We ran binary-encounter-Bethe (BEB) theory on G0W0 levels//ωB97X-D3(BJ) on gaseous ZnEt2 (name: diethylzinc (DEZ)) (remark: this method missed its lab check) and found that its maximum total electron-impact ionization cross section is 15.6 Å². We ran binary-encounter-Bethe (BEB) theory on G0W0 levels//ωB97X-D3(BJ) on gaseous P(NH2) (name: amidophosphorus) (remark: this method missed its lab check; a ground state's spin is unsure) and found that its maximum total electron-impact ionization cross section is 6.83 Å². We ran binary-encounter-Bethe (BEB) theory on Hartree-Fock orbitals with an ωB97M-V threshold on gaseous La(OH)(OiPr)2 (name: hydroxodiisopropoxolanthanum) (remark: not checked against measurements) and found that its maximum total electron-impact ionization cross section is 26.9 Å² and its energy of the electron-impact ionisation cross-section maximum is 79 eV. We ran binary-encounter-Bethe (BEB) theory on Hartree-Fock orbitals with an ωB97M-V threshold on gaseous [AlF3]2 (name: aluminium trifluoride dimer) (remark: this method missed its lab check; its ionization threshold is unsure) and found that its maximum total electron-impact ionization cross section is 9.11 Å².